{"compound": "BaRhPdSb2", "system": "(100)-oriented film, about 9 Å thick (on the ordered crystal's own axes)", "method": "HSE", "density of states within about 0.2 eV of the Fermi energy [states/eV per atom]": 0.533}
{"compound": "rhombohedral MgPd6Ga8", "space_group": "R-3, no. 148", "method": "MS-PBEl", "remark": "doubtful: it includes the strain energy of another functional's geometry", "enthalpy of formation [eV/atom]": -0.62}
{"compound": "rhombohedral Co2AgCu", "space_group": "R3m, no. 160", "method": "HSE12s", "calculated band gap Eg [eV]": 0.00}
{"compound": "tetragonal Pt5SbSi", "space_group": "P4/mmm, no. 123", "method": "HSEsol", "density of states within about 0.4 eV of the Fermi energy [states/eV per atom]": 0.327}
{"compound": "rhombohedral Zr4SnS8", "space_group": "R-3m, no. 166", "method": "r²SCAN+SOC", "density of states within about 0.4 eV of the Fermi energy [states/eV per atom]": 0.392}
{"compound": "tetragonal BaPtSi3", "space_group": "I4mm, no. 107", "system": "Au_Pt, 1 in 5", "method": "r²SCAN", "lattice constant a [Å]": 4.450, "c-axis lattice parameter [Å]": 10.06, "⟨dNN⟩ (dopant site, 5-fold coordination) [Å]": 2.599, "relative change in mean atomic volume [%]": 1.016}
{"compound": "Zr2Pd2Cu2GaAl", "space_group": "P-4m2", "system": "neutral Pd-on-Cu antisite, 32-atom cell, from the pure elements", "method": "optPBE-vdW", "remark": "doubtful: it includes the strain energy of another functional's geometry", "E_f [eV]": -0.60}
{"compound": "1T-HfTe2", "space_group": "P-3m1", "system": "K substituting for Hf, 1 in 9", "method": "r²SCAN+rVV10", "density of states within about 0.4 eV of the Fermi energy [states/eV per atom]": 0.343}
{"compound": "AgCuSbS4", "space_group": "Imma", "system": "neutral Ag vacancy, 28-atom cell", "method": "PBEsol+DMFT", "highest long-lived on-site d-electron moment in the paramagnetic (PM) phase [Bohr magnetons]": 0.076, "highest instantaneous on-site magnetic moment of the d electrons [Bohr magnetons]": 0.553}
{"compound": "(110)-oriented monoclinic Ti3Al7 surface", "space_group": "C2/m, no. 12", "system": "7.5 Å film", "method": "DFT-LDA", "workfunction [eV]": 4.13}
{"compound": "(11-20)-oriented hexagonal HfAuAl surface", "space_group": "P-6m2, no. 187", "system": "11.0 Å film", "method": "GGA-PBEsol", "density of states within about 0.2 eV of the Fermi energy [states/eV per atom]": 0.761}
{"compound": "tetragonal ordered RbSr0.5Ca0.5As", "space_group": "P-4m2, no. 115", "system": "neutral Rb_Sr, 24-atom cell", "method": "r²SCAN", "total spin moment ms of the cell [Bohr magnetons]": 1, "largest atomic spin magnetic moment [Bohr magnetons]": 0.168}
{"compound": "tetragonal Hf5In", "space_group": "P4/mmm, no. 123", "method": "r²SCAN", "lattice constant a [Å]": 3.139, "c-axis lattice parameter [Å]": 13.55, "ρ [g/cc]": 12.53, "nearest-neighbor distance averaged over all atoms [Å]": 3.132, "shortest interatomic distance [Å]": 3.129}
{"compound": "CrB2", "space_group": "R-3m", "system": "(11-20) surface, 8.7 Å film", "method": "r²SCAN", "net magnetic moment μ [μB/atom]": 0.21}
{"compound": "rhombohedral RbCrC2O6", "space_group": "R-3, no. 148", "system": "neutral V_C, 40-atom cell", "method": "r²SCAN", "total spin moment ms of the cell [Bohr magnetons]": 8, "largest atomic spin magnetic moment [Bohr magnetons]": 2.591}
{"compound": "(11-20)-oriented trigonal Cd2HgSSe2 surface", "space_group": "P3m1, no. 156", "system": "6.4 Å film", "method": "r²SCAN+SOC", "calculated band gap Eg [eV]": 1.57}
{"compound": "(100)-oriented monoclinic Nb8V2Mo surface", "space_group": "C2/m, no. 12", "system": "15.1 Å film", "method": "r²SCAN", "workfunction [eV]": 4.01}
{"compound": "Ba3SrTa2O9", "space_group": "P-3m1", "system": "Cs substituting for Ba (12-fold site), 11.1% Cs", "method": "r²SCANh", "total spin moment ms of the cell [Bohr magnetons]": 1, "largest atomic spin magnetic moment [Bohr magnetons]": 0.130}
{"compound": "Zn11CdS2Se10", "space_group": "R3", "system": "far pair", "method": "Stillinger-Weber (force field)", "remark": "doubtful: the cell isn't fully relaxed", "pair binding energy (negative = bound) [eV]": 0.026}
{"compound": "hexagonal Ni2AsSe2", "space_group": "P63/mmc, no. 194", "method": "r²SCAN+D3(BJ)", "enthalpy of formation [eV/atom]": -0.35}
{"compound": "(100)-oriented tetragonal ScHfTi2Sb2 surface", "space_group": "I4mm, no. 107", "system": "5.9 Å film", "method": "GGA-PBEsol", "workfunction [eV]": 3.87}
{"compound": "triclinic V2OF4", "space_group": "P-1, no. 2", "method": "HSE", "lattice constant a [Å]": 4.848, "b lattice parameter [Å]": 5.578, "c-axis lattice parameter [Å]": 6.744}
{"compound": "(010)-oriented monoclinic ordered Ga0.8Al0.2As surface", "space_group": "Cm, no. 8", "system": "4.0 Å film", "method": "r²SCAN", "nearest-neighbor distance averaged over all atoms [Å]": 2.388, "film thickness measured between the outermost atomic centers [Å]": 2.511, "shortest interatomic distance [Å]": 2.385}
{"compound": "tetragonal Hf2Fe2Zn", "space_group": "P4/mbm, no. 127", "system": "neutral V_Zn, 30-atom cell, from the pure elements", "method": "PET-OMat-S (machine-learned potential)", "E_f [eV]": 2.42}